Task: estimate the rev-vdW-DF2 result for the splitting of surface-bound Ta(CH3O)(NH) into surface-bound Ta(NH) and CH3O on the nitrogen-terminated (10-11) face of the epsilon phase of TaN.
Answer: TS Ta···O distance (bond cleavage) 2.84 angstrom, rigid-slab imaginary frequency at the first-order saddle point, given as a positive number 121 1/cm, net QTAIM charge on the adsorbate in the transition state -0.78 e and ZPE correction to Ea,fwd -0.04 eV